Computed values

1. ReAl6 [Cmcm, no. 63], 0.2 at.% Re-rich: r2SCAN + dilute-defect thermodynamics (remark: this method missed its lab check on diffusion in compounds) effective activation energy at 300 °C of diffusion by the Al vacancy, formation plus migration (along c) 1.47 eV, effective activation energy at 300 °C of diffusion by the Al interstitial, formation plus migration (along c) 2.06 eV